DFT results

r2SCAN+rVV10 predicts that TcAg2TlCl8 in P-1 has a magnitude of ms(Tl) with SOC of 0.16 Bohr magnetons and a magnitude of ms(Tc) with SOC of 1.85 Bohr magnetons.
r2SCAN+U predicts that NpNa2KO4 in Fmmm has a magnitude of ms(Np) with SOC of 1.59 Bohr magnetons.
r2SCAN+U+rVV10 gives Mn2Tl3NaCl9 in P-3m1 a magnitude of ms(Mn) with SOC of 4.15 Bohr magnetons and a total spin moment M_spin with spin–orbit coupling (SOC) of 9.00 μB per formula unit.
r2SCAN predicts that Na3Mn2USe6 in C2/m has a magnitude of ms(Mn) with SOC of 4.43 Bohr magnetons, a magnitude of ms(U) with SOC of 1.40 Bohr magnetons and a total spin moment M_spin with spin–orbit coupling (SOC) of 10.94 μB per formula unit.
r2SCAN gives TiTa4Nb in P-3m1 a magnitude of ms(Ti) with SOC of 0.50 Bohr magnetons and a total spin moment M_spin with spin–orbit coupling (SOC) of 0.67 μB per formula unit.
r2SCAN+U gives UFr2F7 in C2/c a magnitude of ms(U) with SOC of 0.80 Bohr magnetons.
r2SCAN+U gives Ni2Te3O10Se in Pnma a magnitude of ms(Ni) with SOC of 1.70 Bohr magnetons.
r2SCAN+rVV10 gives Cr2GaTe4 in Fd-3m a magnitude of ms(Cr) with SOC of 3.38 Bohr magnetons and a total spin moment M_spin with spin–orbit coupling (SOC) of 6.76 μB per formula unit.
r2SCAN gives WMg2CuO6 in P1 a magnitude of ms(Cu) with SOC of 0.63 Bohr magnetons.
r2SCAN+U predicts that CeBaTlBr6 in P-31c has a magnitude of ms(Ce) with SOC of 1.00 Bohr magnetons and a total spin moment M_spin with spin–orbit coupling (SOC) of 0.99 μB per formula unit.
r2SCAN gives PtRu2Ni in Pmm2 a magnitude of ms(Ni) with SOC of 0.36 Bohr magnetons.
r2SCAN gives PuAu2Na2Se4 in C2/m a magnitude of ms(Pu) with SOC of 4.37 Bohr magnetons.
r2SCAN predicts that VW2Cr3 in P4/mmm has a magnitude of ms(V) with SOC of 0.99 Bohr magnetons, a magnitude of ms(W) with SOC of 0.30 Bohr magnetons and a total spin moment M_spin with spin–orbit coupling (SOC) of 0.90 μB per formula unit.
r2SCAN+rVV10 gives PaSc3Tl3S8 in R-3m a magnitude of ms(Pa) with SOC of 0.70 Bohr magnetons.
r2SCAN+rVV10 predicts that PuSr2NaTe4 in P2/m has a magnitude of ms(Pu) with SOC of 4.79 Bohr magnetons.
r2SCAN gives Pt6Rh2Ru in C2/m a magnitude of ms(Ru) with SOC of 0.85 Bohr magnetons, a magnitude of ms(Rh) with SOC of 0.34 Bohr magnetons and a magnitude of ms(Pt) with SOC of 0.11 Bohr magnetons.
r2SCAN gives PuCaLi2S4 in I-4m2 a magnitude of ms(Pu) with SOC of 3.81 Bohr magnetons.
r2SCAN+U gives U2SrCs2O7 in I4/mmm a magnitude of ms(U) with SOC of 0.80 Bohr magnetons.
r2SCAN gives Li2CeThSe4 in P2/m a magnitude of ms(Ce) with SOC of 1.09 Bohr magnetons.
r2SCAN+rVV10 predicts that Pu2Cs2Cl7 in Cmmm has a magnitude of ms(Pu) with SOC of 5.00 Bohr magnetons and a total spin moment M_spin with spin–orbit coupling (SOC) of 10.72 μB per formula unit.
r2SCAN+U predicts that RaCuOsO5 in C2/c has a magnitude of ms(Os) with SOC of 0.24 Bohr magnetons.
r2SCAN gives La2MnAu3Ge4 in P-4m2 a magnitude of ms(Mn) with SOC of 3.97 Bohr magnetons and a total spin moment M_spin with spin–orbit coupling (SOC) of 4.23 μB per formula unit.
r2SCAN+rVV10 gives Cr2Tl2TeSe6 in C2/m a magnitude of ms(Cr) with SOC of 2.94 Bohr magnetons and a total spin moment M_spin with spin–orbit coupling (SOC) of 5.99 μB per formula unit.
r2SCAN+U+rVV10 predicts that V2TlNaCl8 in R-3 has a magnitude of ms(V) with SOC of 1.65 Bohr magnetons and a total spin moment M_spin with spin–orbit coupling (SOC) of 4.00 μB per formula unit.
r2SCAN+rVV10 predicts that BiRhSr3 in C2/m has a magnitude of ms(Rh) with SOC of 0.23 Bohr magnetons.
r2SCAN+U predicts that Np2RbF11 in Ibam has a magnitude of ms(Np) with SOC of 1.64 Bohr magnetons.
r2SCAN+rVV10 predicts that PaIn3Y2Te6 in C2/m has a magnitude of ms(Pa) with SOC of 1.27 Bohr magnetons.
r2SCAN predicts that Y3NiPt8 in Cm has a magnitude of ms(Ni) with SOC of 0.82 Bohr magnetons.
r2SCAN gives PuSr2RbO5 in Immm a magnitude of ms(Pu) with SOC of 2.61 Bohr magnetons.
r2SCAN+U predicts that CeTlCs2F6 in Fm-3m has a magnitude of ms(Ce) with SOC of 0.92 Bohr magnetons and a total spin moment M_spin with spin–orbit coupling (SOC) of 0.99 μB per formula unit.
r2SCAN predicts that NpHgPb2O8 in Cmmm has a magnitude of ms(Np) with SOC of 0.92 Bohr magnetons.
r2SCAN predicts that KIr(PO4)2 in C2/m has a magnitude of ms(Ir) with SOC of 0.61 Bohr magnetons.